First-principles data

crystal	space group	theory	lowest exciton binding energy including phonon screening [eV]	ground-state exciton radius with lattice screening [Å]	90th-percentile phonon energy weighted by contribution to ionic screening [meV]	relative decrease in exciton binding energy from phonon screening (lowest exciton, direct or indirect) [%]
monoclinic ordered ZnTe0.5S0.5	Cm, no. 8	r²SCAN+rVV10	0.0172	41.2	40	46